{"formula": "tetragonal Na2MnSnSe4", "sg": "I-4", "xc": "r²SCAN+rVV10", "ΔE_f [eV per atom]": -0.91}
{"formula": "LaAgSn2Te4", "sg": "P2/m", "xc": "r²SCAN+rVV10", "ΔE_f [eV per atom]": -0.66}
{"formula": "triclinic Ti3NbIr", "sg": "P-1", "xc": "r2SCAN meta-GGA", "ΔE_f [eV per atom]": -0.43}
{"formula": "monoclinic Hg2AsCl2", "sg": "C2/m", "xc": "r²SCAN+rVV10", "ΔE_f [eV per atom]": -0.60}
{"formula": "KTl2PaS4", "sg": "P2/m", "xc": "r²SCAN+rVV10", "ΔE_f [eV per atom]": -1.26}
{"formula": "monoclinic K2Tl3OsO6", "sg": "C2/m", "xc": "r2SCAN meta-GGA", "ΔE_f [eV per atom]": -1.19}
{"formula": "CsCo2Cl7", "sg": "P21/m", "xc": "r²SCAN+U+rVV10", "ΔE_f [eV per atom]": -1.05}
{"formula": "monoclinic Rb2KPuF6", "sg": "P21/c", "xc": "r2SCAN meta-GGA", "ΔE_f [eV per atom]": -3.41}
{"formula": "tetragonal Zr5Ge3", "sg": "I4/mcm", "xc": "r2SCAN meta-GGA", "ΔE_f [eV per atom]": -0.81}
{"formula": "tetragonal Sr2CuO2F2", "sg": "I4/mmm", "xc": "r²SCAN+U", "ΔE_f [eV per atom]": -2.92}
{"formula": "orthorhombic Ca3SbP", "sg": "Cmcm", "xc": "r²SCAN+rVV10", "ΔE_f [eV per atom]": -1.26}
{"formula": "BaSn3Sb4", "sg": "Pnma", "xc": "r²SCAN+rVV10", "ΔE_f [eV per atom]": -0.37}
{"formula": "orthorhombic PdGaSn", "sg": "Pnma", "xc": "r2SCAN meta-GGA", "ΔE_f [eV per atom]": -0.33}
{"formula": "hexagonal Y2CBi", "sg": "P63/mmc", "xc": "r2SCAN meta-GGA", "ΔE_f [eV per atom]": -0.73}
{"formula": "monoclinic Y4N2Te3", "sg": "P21/c", "xc": "r²SCAN+rVV10", "ΔE_f [eV per atom]": -1.84}
{"formula": "orthorhombic Ti2C", "sg": "Pbcn", "xc": "r2SCAN meta-GGA", "ΔE_f [eV per atom]": -0.69}
{"formula": "orthorhombic LaPd5", "sg": "Cmmm", "xc": "r2SCAN meta-GGA", "ΔE_f [eV per atom]": -0.53}
{"formula": "rhombohedral ordered Rb0.5K0.5ScBr4", "sg": "R-3", "xc": "r²SCAN+rVV10", "ΔE_f [eV per atom]": -1.88}
{"formula": "cubic TiFeCoGe", "sg": "F-43m", "xc": "r2SCAN meta-GGA", "ΔE_f [eV per atom]": -0.38}
{"formula": "rhombohedral PbHgS2", "sg": "R-3m", "xc": "r²SCAN+rVV10", "ΔE_f [eV per atom]": -0.32}
{"formula": "monoclinic SnPO4", "sg": "P21/c", "xc": "r2SCAN meta-GGA", "ΔE_f [eV per atom]": -2.13}
{"formula": "orthorhombic BaZnIn2Sn", "sg": "Imm2", "xc": "r2SCAN meta-GGA", "ΔE_f [eV per atom]": -0.47}
{"formula": "trigonal RbCdPuBr6", "sg": "P-31c", "xc": "r²SCAN+U", "ΔE_f [eV per atom]": -1.69}
{"formula": "orthorhombic LaNiZn2", "sg": "Cmcm", "xc": "r2SCAN meta-GGA", "ΔE_f [eV per atom]": -0.41}
{"formula": "monoclinic K2ThSnS4", "sg": "P2/m", "xc": "r²SCAN+rVV10", "ΔE_f [eV per atom]": -1.59}
{"formula": "Cs2GeBr2Cl4", "sg": "I4/mmm", "xc": "r²SCAN+rVV10", "ΔE_f [eV per atom]": -1.59}
{"formula": "tetragonal Ta2S8I", "sg": "I422", "xc": "r²SCAN+rVV10", "ΔE_f [eV per atom]": -0.68}
{"formula": "orthorhombic AgCuF3", "sg": "Pbam", "xc": "r²SCAN+U", "ΔE_f [eV per atom]": -1.60}
{"formula": "triclinic Co15O28", "sg": "P-1", "xc": "r²SCAN+U", "ΔE_f [eV per atom]": -0.89}
{"formula": "triclinic C7H11NO4S", "sg": "P-1", "xc": "r²SCAN+rVV10", "ΔE_f [eV per atom]": -0.46}
{"formula": "monoclinic ordered K0.25Li0.75CuF3", "sg": "C2/m", "xc": "r2SCAN meta-GGA", "ΔE_f [eV per atom]": -2.34}
{"formula": "tetragonal ordered Hf0.5Ti0.5FeIrGa", "sg": "P-4m2", "xc": "r2SCAN meta-GGA", "ΔE_f [eV per atom]": -0.56}